compound  space group  system  method  result
Sc-Co-Ga compound Sc2Co3Ga  R-3m, No. 166  -  DFT-HSE06  lowest ω_opt(Γ) (< 0 if imaginary) 92.44 1/cm
Ti-Cu compound TiCu3  Fm-3m, No. 225  lattice fixed to that of VCu3  DFT-r2SCAN  lowest ω_opt(Γ) (< 0 if imaginary) 178.6 1/cm
In4N3P  Cm, No. 8  -  PET-MAD-S 1.6 (machine-learned potential)  lowest ω_opt(Γ) (< 0 if imaginary) 64.86 1/cm
CaFHO  R3m, No. 160  (0001) in-plane biaxial strain of +1.6%  DFT-PBEsol  lowest ω_opt(Γ) (< 0 if imaginary) 220.6 1/cm; average high-frequency dielectric constant 2.308; mean long-wavelength refractive index 1.519
PbHg2ZnS4  I-42m  on the lattice of CdHg2ZnS4  DFT-PBEsol  lowest ω_opt(Γ) (< 0 if imaginary) -32.50 1/cm
vanadium tungsten carbide (V4WC4)  I4/m, No. 87  -  DFT-r2SCAN  lowest ω_opt(Γ) (< 0 if imaginary) 113.0 1/cm
VWRhPt  Pmmm  -  BEEF-vdW  lowest ω_opt(Γ) (< 0 if imaginary) 103.5 1/cm
Ta-Pt-Zn compound TaPt3Zn2  P4/mmm, No. 123  -  DFT-r2SCAN  lowest ω_opt(Γ) (< 0 if imaginary) 58.90 1/cm